Simulation summary

crystal & symmetry & case & method & remark & result \\
\hline
Ir$_4$InSe$_8$ & I-4m2 & Ru$_{\mathrm{Ir}}$ center, 1 in 8 & hybrid DFT (HSE06) & - & density of states within about 0.4 eV of the Fermi level 0.167 states/eV per atom \\
BaAg$_2$SiSTe$_3$ & Cm & B$_{\mathrm{Si}}$ center, 1 in 4 & optB88-vdW & doubtful: it includes the strain energy of another functional's geometry & substitution energy 1.1 eV \\
(1 1 0) Sc$_2$RuBi surface & P4/mmm & 9.2 Å film & hybrid DFT (HSE06) & - & work function 4.0 eV \\
Nb3In & Pm-3n & Al substituting for In, 1 in 8 & BEEF-vdW & - & density of states within about 0.4 eV of the Fermi level 1.310 states/eV per atom \\